4H-SiC, oxygen-carbon pair (OC–CSi), 4H structure, net charge +1, Cs-symmetric geometry | RPBE at r2SCAN's lattice | average C–C bond length over 3 bonds to the defect C: 1.564 angstrom | average distance between the defect O atom and 3 neighboring Si atoms: 1.845 angstrom